DFT-HSE06 run on amorphous HfSiO (atomic ratio Hf:Si:O = 16.7:16.7:66.7), gallium substitutional on silicon (remark: this method missed its lab check; a learned potential made the glass) finished: standard deviation of the site distribution of vertical levels for the 0 to -1 transition, referenced to the valence band top = 0.44 eV, standard deviation of the site distribution of vertical levels for the -3 to -2 transition, referenced to the valence band top = 0.55 eV
r2SCAN+rVV10 run on amorphous Ga–Te–Se (12 at.% Ga, 14 at.% Te and 74 at.% Se) (remark: a learned potential made the glass; its conductivities tend to be high) finished: Cahill-Pohl minimum thermal conductivity at 300 K = 0.26 W/m-K, high-temperature minimum thermal conductivity (Cahill model) = 0.26 W/m-K, longitudinal elastic wave speed = 2.22 km/s, vT = 1.18 km/s